At the ωB97M-V//ωB97X-D3(BJ) level, gaseous Si(NEtMe)(OMe)2⁺ (cation of: (ethylmethylamido)dimethoxosilicon) shows a ground-state spin multiplicity (2S + 1) of 1.
At the DFT (r2SCAN) level, an O atom (bonded to 2 In and 1 Zn; 3.32 Å from the defect) at an O vacancy (charge +2; the missing O was bonded to 2 In and 1 Ga; nearest metals In at 2.0 Å, In at 2.2 Å, Ga at 2.3 Å, In at 3.6 Å and Zn at 3.8 Å) in amorphous oxide with a metal composition of In:Ga:Zn = 10:1:1 (remark: such values missed their lab check; a learned potential made the glass; includes a lasting rearrangement of the glass) shows a ¹⁷O NMR quadrupolar coupling parameter C_Q of 5.29 MHz and an EFG asymmetry parameter η of 0.60.